First-principles data

rSCAN gives MnZnO$_2$ (P3m1) a net magnetic moment of 1.2 μB/atom.
DFT (PBE) gives spinel FeIn$_2$S$_4$ (opposite spins on successive (001) layers) a density of states within about 0.4 eV of the Fermi level of 0.384 states/eV per atom and a largest spin moment on one atom of 3.152 μB.
CHGNet 0.3.0 (machine-learned potential) predicts that Zn$_4$Te$_3$S (Cm) (+2% strain applied along the [010] axis) has a volume of 28 Å³/atom.
DFT (r2SCAN) predicts that rhombohedral Bi (R$\bar{3}$m) has a density of states within about 0.4 eV of the Fermi level of 0.140 states/eV per atom.
WC gives Al7P3As2Sb2 (R3m) (-1.5% biaxial strain in the (0001) plane) an energy relative to the unstrained cell of 5.242 meV/atom and a mean in-plane stress, positive in tension of -2.383 GPa.
DFT (PBE) gives Ca2TiPbO6 (Fm-3m) a density of 5.344 g/cm³, a mean distance to the nearest neighbour of 2.145 Å, a lattice constant a of 8.123 Å and a mean distance from the Ca site to its 12 nearest neighbours of 2.873 Å.
DFT (r2SCAN) gives Cu3Au-type TaIr$_3$ a lowest optical phonon at the zone centre (negative if imaginary) of 124.7 cm⁻¹.
TPSS gives Ag$_2$Ni$_3$SbO$_8$ (R$\bar{3}$m) a net magnetic moment of 0.2 μB/atom.
GW (G0W0@PBE) predicts that Li$_4$YTaO$_6$ (C2) (+2.4% strain applied along the [100] axis) has a calculated band gap of 5.9 eV.
DFT (PBEsol) gives CoCu (P4/nmm) a lowest optical phonon at the zone centre (negative if imaginary) of 142.3 cm⁻¹.
PET-OMAD-S (machine-learned potential) predicts that Ta$_2$Nb$_3$P$_5$ (Amm2) has a shear modulus (Hill average) of 105.1 GPa and a Young's modulus (Hill average) of 264.7 GPa.
Stillinger-Weber (force field) gives Cd$_3$ZnSSe$_3$ (Cm) (biaxially strained by +2% in the (001) plane) an energy relative to the unstrained cell of 7.165 meV/atom and a mean in-plane stress, positive in tension of 2.203 GPa.